At the LDA level, I substituting for Se (site 1 of 2) in TaSe2 in Cm (1 in 24) shows a density of states within about 0.4 eV of the Fermi level of 0.565 states/eV per atom.

According to LDA, Zr3N2 in R-3c, rhombohedral has a density of states within about 0.4 eV of the Fermi level of 0.507 states/eV per atom.

According to SG4, a Se dopant on a N site (site 1 of 7) in ZrTi5NbN7 in Cm, monoclinic (1 out of 21) has a density of states within about 0.4 eV of the Fermi level of 0.434 states/eV per atom.

At the optB88-vdW level, TaNbGe in Pnma shows a density of states within about 0.4 eV of the Fermi level of 0.400 states/eV per atom.

At the HSE06 level, a Gd dopant on an Y site (site 2 of 2) in Y3BiTe2 in C2/m, monoclinic (1 out of 15) shows a density of states within about 0.4 eV of the Fermi level of 0.385 states/eV per atom, a spin polarisation near the Fermi level of 1.38 %, a net spin moment of the cell of 7.146 μB and a largest spin moment on one atom of 7.195 μB.

According to r2SCAN+rVV10, a neutral Pt-site vacancy (site 3 of 5) in Pt12AgZn3 in P4/mmm, tetragonal (32-atom supercell) has a density of states within about 0.4 eV of the Fermi level of 0.722 states/eV per atom.

At the r²SCAN level, a Mn dopant on a Ni site in RuNi2Ga3 in P4/mmm, tetragonal (1 out of 8) shows a density of states within about 0.4 eV of the Fermi level of 0.390 states/eV per atom, a spin polarisation near the Fermi level of -1.67 %, a net spin moment of the cell of 3.21 μB and a largest spin moment on one atom of 3.382 μB.

At the r²SCAN level, Ir4Rh5 in I4/mmm, tetragonal shows a density of states within about 0.4 eV of the Fermi level of 1.094 states/eV per atom.